Simulation summary

* La6P2Te3Se (space group C2/m): r²SCAN+rVV10 barycentre of the filled part of the Te 5s band referenced to the Fermi energy -11.92 eV, occupation n_5p per Te atom 4.4, barycentre of the filled part of the Te 5p band referenced to the Fermi energy -3.61 eV, occupation n_4p per Se atom 4.5, barycentre of the filled part of the Se 4p band referenced to the Fermi energy -4.41 eV
* In8Ga3Bi2 (space group C2/m): DFT (r2SCAN) reflectivity (450 nm) 82 %, reflectivity (550 nm) 82 %, reflectivity (633 nm) 82 %, reflectivity (650 nm) 82 %